DFT results

formula	system	theory	ΔE_sub [eV]
chalcopyrite silver indium telluride	Br-on-Te substitution, 1 in 16	PBEsol	0.21